First-principles data

formula	symmetry	case	functional	result
InAl2N3 (indium aluminum nitride)	Cmc21, orthorhombic	v_{Al}^0 center (site 1 of 2), 24-atom cell	mBJ	calculated HOMO-LUMO gap 1.155 eV
Li4Ag2ZnGe (lithium silver zinc germanide)	R3m, rhombohedral	Ga_{Ge} center, 1 in 4	DFT (PBEsol)	electronic density of states near the Fermi level (within about 0.4 eV) 0.267 states/eV per atom
PtCoFe6	R-3m	neutral Pt vacancy, 32-atom cell	r2SCAN meta-GGA	electronic density of states near the Fermi level (within about 0.4 eV) 0.435 states/eV per atom; spin polarization ratio near the Fermi energy -40.88 %; total spin magnetic moment of the cell 74.46 μ_B; largest on-site spin moment 3.032 μ_B
H-lanthanum orthoborate	P21/m, monoclinic	(010) slab, 10.3 Å film	HSE06 hybrid DFT	calculated band-gap energy 5.49 eV
InGaAsBi	R3m, rhombohedral	-	PET-OMAD-S (machine-learned potential)	shear modulus (VRH average) 18.15 GPa; Hill Young's modulus EH 47.81 GPa; c11 68.13 GPa; c12 31.32 GPa; c13 27.50 GPa; c33 85.00 GPa
iron diantimonide	-	(001) film, about 8 Å thick, with Ni for the outermost Fe	DFT (PBE)	electronic density of states near the Fermi level (within about 0.2 eV) 0.886 states/eV per atom; spin polarization ratio near the Fermi energy -33.54 %; largest on-site spin moment 1.575 μ_B
germanium	P63/mmc, hexagonal	(0001) slab, 12.4 Å film	WC	calculated band-gap energy 0.00 eV
Si3C2Ge	P3m1, trigonal	Ge_{C}^0 center (site 2 of 2), 24-atom cell	DFT (PBEsol)	electronic density of states near the Fermi level (within about 0.4 eV) 0.207 states/eV per atom
In3Ga2As5	Imm2	(100) surface, 8.4 Å film	r2SCAN meta-GGA	surface energy σ 0.59 J/m²
HfBr4	P2/c	-	HSE06 hybrid DFT	calculated band-gap energy 3.91 eV
IrPtGe2 (iridium platinum germanide)	Pmn21, orthorhombic	(100) slab, 7.3 Å film	SCAN	work function φ 4.89 eV
BaCP2	R-3m, rhombohedral	(10-10) slab, 6.0 Å film	DFT (PBE)	IP 3.35 eV
YSc2N3 (yttrium scandium nitride)	C2/m, monoclinic	O_{N} center (site 2 of 2), 1 in 15	MACE-MPA-0 (machine-learned potential)	ΔE_sub -3.51 eV
RuCuBC	Amm2	-	DFT (PBEsol)	a-axis lattice constant 2.733 Å; lattice parameter b 3.519 Å; unit-cell edge length c 7.493 Å; crystal density 8.636 g/cm^3; average nearest-neighbor distance 1.881 Å; shortest nearest-neighbor distance 1.618 Å
HfTiSe4	-	sheet	r2SCAN meta-GGA	E_vac − E_CBM 5.39 eV
FePd	R-3m	-	MEAM (force field)	lowest optical phonon frequency at Γ (imaginary shown as negative) 90.82 cm⁻¹